scalar-relativistic r2SCAN gives the C + Ti system (two neutral atoms in free space) (lowest-energy state found, separate α and β spatial orbitals) a ⟨S²⟩ at 0.8 Å of 2.00, a ⟨S²⟩ at 0.9 Å of 2.00, a ⟨S²⟩ at 1 Å of 0.35, a ⟨S²⟩ at 1.1 Å of 0.14, a ⟨S²⟩ at 1.2 Å of 0.03 and a ⟨S²⟩ at 1.3 Å of 0.09.
HSE06 on r2SCAN geometries gives a Zn atom (bonded to 3 O and 1 H; to 4 O without the defect; 1.88 Å from the defect) at an O vacancy holding one H (charge -1; as H on metal; the missing O was bonded to 1 Ga and 3 Zn; nearest metals Ga at 1.8 Å, Zn at 1.9 Å, Zn at 2.2 Å, Zn at 2.6 Å and Zn at 3.3 Å) in amorphous phase of In-Ga-Zn-O with 1:3:6 cation stoichiometry (remark: such values missed their lab check; a learned potential made the glass; metals trap two of the electrons, and in HSE06 such forms are almost never as stable as charge +1; the sign means little, as η is near 1) a C_Q (e²qQ/h) of ⁶⁷Zn of -23.4 MHz.